When pseudomorphic Zn on Cu(111) (2 monolayers) is calculated with r2SCAN+rVV10, the workfunction is 4.30 eV, the closest film–substrate contact to Cu, first film layer is 2.60 angstrom, the atoms-in-molecules (AIM) charge per atom of the first layer is 0.03 e and the abs(m_s) per atom in the topmost layer, Hirshfeld partitioning is 0.00 μ_B.
When Lu-doped rocksalt Ga0.75Sc0.25N with 2.08% of the cation sites substituted (fully relaxed, single Ga35Sc12LuN48 SQS) is calculated with DFT (PBEsol) (remark: the same calculation in HSE06 missed its lab check), the theoretical E_gap (counting any defect levels) is 1.4 eV.
We ran rev-vdW-DF2 on an adatom of O on free-standing monolayer 1T-PtSe2 and found that its stable charge state at midgap Fermi level is 0.00 e.
When a shorted capacitor of polar (Pca21) Hf0.5Zr0.5O2 (001) between NbN(110) electrodes (8 cation planes thick, ordered alloy, rock-salt NbN strained to fit the film, abrupt single-domain model, polarization counted from cubic fluorite, planes counted from the interface that the polarization points away from) is calculated with r2SCAN+rVV10 (remark: not checked against measurements), the out-of-plane polar offset Δz(cation–anion) at cation plane 2 is 0.15 angstrom, the out-of-plane polar offset Δz(cation–anion) at cation plane 3 is 0.20 angstrom, the out-of-plane polar offset Δz(cation–anion) at cation plane 4 is 0.20 angstrom, the out-of-plane polar offset Δz(cation–anion) at cation plane 5 is 0.20 angstrom, the out-of-plane polar offset Δz(cation–anion) at cation plane 6 is 0.20 angstrom and the out-of-plane polar offset Δz(cation–anion) at cation plane 7 is 0.18 angstrom.